{"compound": "Ta4Mo3", "space_group": "R-3m", "system": "(0001) surface, 13.1 Å film", "method": "DFT (PBEsol)", "average DOS within approximately ±0.2 eV of the Fermi level [states/eV per atom]": 0.838}
{"compound": "Pt4In", "space_group": "Imma, orthorhombic", "system": "(001) surface plane, 13.9 Å slab", "method": "DFT (PBEsol)", "average DOS within approximately ±0.2 eV of the Fermi level [states/eV per atom]": 0.811}
{"compound": "Hf2Pd2Au", "space_group": "Cmcm, orthorhombic", "method": "hybrid DFT (HSE06)", "average DOS within approximately ±0.2 eV of the Fermi level [states/eV per atom]": 0.400}
{"compound": "NbVSi", "space_group": "Pnma, orthorhombic", "system": "(001) surface plane, 11.8 Å slab", "method": "HSEsol", "average DOS within approximately ±0.2 eV of the Fermi level [states/eV per atom]": 0.409}
{"compound": "LaYS2", "space_group": "R-3m, rhombohedral", "method": "hybrid DFT (HSE06)", "average DOS within approximately ±0.2 eV of the Fermi level [states/eV per atom]": 0.409, "average Fermi velocity [10⁵ m/s]": 7.376}
{"compound": "TiIr8", "space_group": "I4/mmm, tetragonal", "system": "(110) surface plane, 17.2 Å slab", "method": "DFT (PBEsol)", "average DOS within approximately ±0.2 eV of the Fermi level [states/eV per atom]": 1.118}
{"compound": "LaCo2", "space_group": "P6/mmm, hexagonal", "system": "(11-20) surface plane, 5.8 Å slab", "method": "HISS", "remark": "doubtful: the cells may be in different spin or electronic states, so their differences needn't come from the stated change", "average DOS within approximately ±0.2 eV of the Fermi level [states/eV per atom]": 0.390, "electron spin polarization in an energy window around E_F [%]": 7.25, "highest spin moment of any atom [μB]": 1.913}
{"compound": "LaPt4CuGa2", "space_group": "R-3m, rhombohedral", "system": "(11-20) surface plane, 6.4 Å slab", "method": "BEEF-vdW", "average DOS within approximately ±0.2 eV of the Fermi level [states/eV per atom]": 0.559}
{"compound": "V3Mo2Pd", "space_group": "P4/mmm, tetragonal", "system": "(110) surface plane, 8.7 Å slab", "method": "hybrid DFT (HSE06)", "average DOS within approximately ±0.2 eV of the Fermi level [states/eV per atom]": 0.618}
{"compound": "Ti5Rh4Pt", "space_group": "P4/mmm", "system": "(101) surface, 11.4 Å film", "method": "hybrid DFT (HSE06)", "average DOS within approximately ±0.2 eV of the Fermi level [states/eV per atom]": 0.428}
{"compound": "Hf4SnGe", "space_group": "P4/mcc, tetragonal", "system": "(101) surface plane, 6.3 Å slab", "method": "DFT (LDA)", "average DOS within approximately ±0.2 eV of the Fermi level [states/eV per atom]": 0.907}
{"compound": "TiCoGe", "system": "(10-10) film, about 10 Å thick (on the ordered crystal's own axes), with Mo for the outermost Co", "method": "DFT (PBEsol)", "average DOS within approximately ±0.2 eV of the Fermi level [states/eV per atom]": 0.761}
{"compound": "NbNi8", "space_group": "I4/mmm, tetragonal", "system": "(100) surface plane, 15.0 Å slab", "method": "BEEF-vdW", "average DOS within approximately ±0.2 eV of the Fermi level [states/eV per atom]": 1.322, "electron spin polarization in an energy window around E_F [%]": -46.85, "highest spin moment of any atom [μB]": 0.593}
{"compound": "Co5Pd", "space_group": "P-3m1, trigonal", "system": "(11-20) surface plane, 7.6 Å slab", "method": "DFT (r2SCAN)", "average DOS within approximately ±0.2 eV of the Fermi level [states/eV per atom]": 0.781, "electron spin polarization in an energy window around E_F [%]": -60.41, "highest spin moment of any atom [μB]": 2.130}
{"compound": "Mg4Pt2GaGe", "system": "thin film exposing the (11-20) face, thickness ≈ 11 Å, indices referred to the ordered cell, Hg substituted for the outermost Mg", "method": "hybrid DFT (HSE06)", "remark": "doubtful", "average DOS within approximately ±0.2 eV of the Fermi level [states/eV per atom]": 0.266}
{"compound": "V4AuC2S", "space_group": "P-6m2, hexagonal", "system": "(11-20) surface plane, 4.5 Å slab", "method": "DFT (r2SCAN)", "average DOS within approximately ±0.2 eV of the Fermi level [states/eV per atom]": 0.719}